Computed values

[rVV10] ferric oxychloride in Pmmn, no. 59, nanosheet, layer count 1 (remark: not the ground state): total magnetic moment per atom = 1.34 μB per atom